Simulation summary

We ran r2SCAN with spin-orbit coupling, by independent particles and with the shift to HSE06's gap on tetragonal Hg6(PF6)Te4F3 [I4/m] (gap: HSE06, wavelength: 589, thickness: 500) and found that its spread of the onset of absorption between polarisations with spin-orbit coupling is 0.27 eV, its absorption coefficient at 589 nm with spin-orbit coupling is 0.00 per μm, its limiting solar efficiency of a film 500 nm thick with spin-orbit coupling is 2.1 %, its electronic permittivity by independent particles with spin-orbit coupling is 5.03 and its Abbe number with spin-orbit coupling is 9.6.